First-principles data

Q: What does DFT-PBEsol give for ZrWGe₂Si₂ in C2/m, no. 12?
A: The ⟨dNN⟩ (W site, 12-fold coordination) is 2.805 Å.